Calculated properties

the reaction 1/3 [MoF5]3(g) + 5 HCOOH(g) → Mo(s) + 5 CO2(g) + 5/2 H2(g) + 5 HF(g) by r2SCAN+rVV10//rev-vdW-DF2 (remark: this method missed its lab check, putting depositions too far uphill) → E_elec(products) − E_elec(reactants) 2.11 eV, Gibbs free energy of reaction at 200 °C and 1 bar partial pressure of each gas -2.77 eV, Gibbs free energy of reaction at 300 °C and 1 bar partial pressure of each gas -3.64 eV, Gibbs free energy of reaction at 400 °C and 1 bar partial pressure of each gas -4.52 eV